DFT results

[optB88-vdW] CsRbLi2Te2 (space group P4mm): m_e* = 0.24 m₀